YNiPb (space group Pnma), (100) surface, ending in Y over NiPb; r2SCAN meta-GGA; out-of-plane displacement of outer yttrium atoms (positive away from the slab centre) -0.30 Å
lanthanum dititanate(10-1) surface (space group P2₁, #4), O termination above O; r2SCAN meta-GGA; out-of-plane displacement of outer oxygen atoms (positive away from the slab centre) -0.05 Å
ordered MgTe₀.₂₅Se₀.₅S₀.₂₅(114) surface (space group P-4m2, #115), Mg₂Se termination above TeS; r2SCAN+rVV10; out-of-plane displacement of outer magnesium atoms (positive away from the slab centre) -0.49 Å; out-of-plane displacement of outer selenium atoms (positive away from the slab centre) 0.09 Å
CaPtSb(100) surface (space group Pnma, #62), Ca termination above PtSb; r2SCAN meta-GGA; out-of-plane displacement of outer calcium atoms (positive away from the slab centre) -0.31 Å
CaNbF₆(100) surface (space group C2/m, #12), F termination above CaNbF₄; r2SCAN meta-GGA; out-of-plane displacement of outer fluorine atoms (positive away from the slab centre) -0.02 Å
PbBiVO₅(11-1) surface (space group C2/m, #12), Pb termination above O; r2SCAN meta-GGA; out-of-plane displacement of outer lead atoms (positive away from the slab centre) 0.17 Å
Y(SeO₃)F(001) surface (space group P2₁/m, #11), YF termination above 2 O; r2SCAN meta-GGA; out-of-plane displacement of outer fluorine atoms (positive away from the slab centre) 0.31 Å; out-of-plane displacement of outer yttrium atoms (positive away from the slab centre) -0.17 Å
Pb₃SnTe₄(010) surface (space group Pmn2₁, #31), 2 Te termination above 2 Pb; r2SCAN+rVV10; out-of-plane displacement of outer tellurium atoms (positive away from the slab centre) 0.12 Å
SrCa₂Zn₄(101) surface (space group Immm, #71), half a plane of Sr termination above Ca; r2SCAN meta-GGA; out-of-plane displacement of outer strontium atoms (positive away from the slab centre) -0.09 Å
ZrCo₂Si₂(101) surface (space group I4/mmm, #139), half a plane of Zr termination above Co; r2SCAN meta-GGA; out-of-plane displacement of outer zirconium atoms (positive away from the slab centre) -0.31 Å
CaMn₄Si₅O₁₅(100) surface (space group P-1, #2), MnO termination above O; r2SCAN+U; out-of-plane displacement of outer manganese atoms (positive away from the slab centre) -0.38 Å; out-of-plane displacement of outer oxygen atoms (positive away from the slab centre) -0.03 Å
SrInAsO(10-10) surface (space group P6₃mc, #186), half a plane of In₂O₂ termination above SrAs; r2SCAN meta-GGA; out-of-plane displacement of outer indium atoms (positive away from the slab centre) -0.59 Å; out-of-plane displacement of outer oxygen atoms (positive away from the slab centre) -0.62 Å
BiCuPdS₃(001) surface (space group P2₁2₁2₁, #19), Cu termination above 2 S; r2SCAN meta-GGA; out-of-plane displacement of outer copper atoms (positive away from the slab centre) -0.56 Å
Ca₂ZrS₄(010) surface (space group Pbam, #55), S termination above Ca; r2SCAN meta-GGA; out-of-plane displacement of outer sulfur atoms (positive away from the slab centre) -0.10 Å
Cd₃Te₂Se(010) surface (space group Cc, #9), Cd₂TeSe termination above Cd; r2SCAN+rVV10; out-of-plane displacement of outer tellurium atoms (positive away from the slab centre) 0.28 Å; out-of-plane displacement of outer cadmium atoms (positive away from the slab centre) -0.57 Å; out-of-plane displacement of outer selenium atoms (positive away from the slab centre) 0.15 Å
wurtzite gallium monoarsenide(10-10) surface, GaAs termination above GaAs; r2SCAN meta-GGA; out-of-plane displacement of outer gallium atoms (positive away from the slab centre) -0.51 Å; out-of-plane displacement of outer arsenic atoms (positive away from the slab centre) 0.24 Å
Pr₅B₂C₅(100) surface (space group P4/ncc, #130), Pr termination above C and B; r2SCAN meta-GGA; out-of-plane displacement of outer praseodymium atoms (positive away from the slab centre) -0.18 Å
Ca2AgSi3 (space group Fmmm), (111) surface, ending in 2 Si over 2 Ca; r2SCAN meta-GGA; out-of-plane displacement of outer silicon atoms (positive away from the slab centre) -0.21 Å
half-Heusler MnPtSb(110) surface, MnPtSb termination above MnPtSb; r2SCAN meta-GGA; out-of-plane displacement of outer manganese atoms (positive away from the slab centre) -0.12 Å; out-of-plane displacement of outer platinum atoms (positive away from the slab centre) -0.18 Å; out-of-plane displacement of outer antimony atoms (positive away from the slab centre) 0.16 Å
Ba₂SrIn₂O₆(101) surface (space group I4/mmm, #139), InO termination above O; r2SCAN meta-GGA; out-of-plane displacement of outer indium atoms (positive away from the slab centre) -0.15 Å; out-of-plane displacement of outer oxygen atoms (positive away from the slab centre) 0.01 Å
rhombohedral lanthanum nickel manganese oxide(10-11) surface, half a plane of Ni termination above O; r2SCAN+U; out-of-plane displacement of outer nickel atoms (positive away from the slab centre) -0.41 Å
Zr2Se (space group Pnnm), (010) surface, ending in Zr over ZrSe; r2SCAN meta-GGA; out-of-plane displacement of outer zirconium atoms (positive away from the slab centre) -0.38 Å
zinc-blende ZnTe(110) surface, ZnTe termination above ZnTe; r2SCAN+rVV10; out-of-plane displacement of outer zinc atoms (positive away from the slab centre) -0.55 Å; out-of-plane displacement of outer tellurium atoms (positive away from the slab centre) 0.20 Å
Pd₃B(100) surface (space group Pnma, #62), Pd termination above B; r2SCAN meta-GGA; out-of-plane displacement of outer palladium atoms (positive away from the slab centre) -0.24 Å